Crystal; Space group; Case; Method; Length of the defect's F-Ga bond [Å]; Total spin magnetic moment [μ_B]
InGaZnO4; P2/m; F interstitial defect (F_i), Ga and Zn ordered in rows, charge -1, Cs symmetry; r2SCAN; 1.965; 0